compound, space group, case, functional, volume [Å³ per atom]
CoNiCu, P3m1, -1.6% uniaxial strain along [11-20], EAM (force field), 11.2
AlKNCl, R3m, -, vdW-DF-cx, 25.9